Calculated properties

formula & system & method & remark & result \\
\hline
gas-phase reaction PtCl2 → PtCl + Cl & - & CCSD(T)//PBE0-D3(BJ) & not checked against measurements; spin-orbit coupling is treated only roughly; the program warned about an electronic state & BDE at 298 K 342.4 kJ/mol \\
bond scission in a free CHF₂CN molecule to form CHF₂ and CN & parent molecule: difluoroacetonitrile & r²SCAN-D4//ωB97X-D3(BJ) & not checked against measurements & 0 K bond dissociation energy 4.60 eV \\
wurtzite GaN & fluorine interstitial (Fᵢ), net spin 1 μB at charge 0 and 0 μB at charge -1 & DD-r²SCAN & one charge is never the lowest (negative U); such values missed their lab check & 1D effective phonon energy ħΩ, charge 0, 0/-1 CCD 20 meV; reorganisation energy λ for q = -1, starting at the q = 0 equilibrium geometry 2.00 eV; electron–phonon coupling strength (Huang–Rhys factor) in charge state -1, from the geometry of charge state 0 48; 1D effective phonon energy ħΩ, charge -1, 0/-1 CCD 40 meV; PL FWHM (0 K, electron capture, initial charge 0) 0.39 eV \\
gaseous ZnCpMe & - & PBE0-D3(BJ) & - & shortest center-to-ligand Zn-C distance 1.927 Å; d_max(Zn-C), center to ligand 2.261 Å; central Zn atomic charge from intrinsic atomic orbitals 1.37 e; Bader charge of the central Zn atom 0.88 e \\